Calculated properties

Task: estimate the PBEsol result for amorphous-phase PdAl (quenched from the melt) (remark: a learned potential made the glass).
Answer: typical nearest Al–Al distance 2.74 angstrom, typical Al–Pd distance (closest Pd to each Al) 2.49 angstrom and typical nearest Pd–Pd distance 2.78 angstrom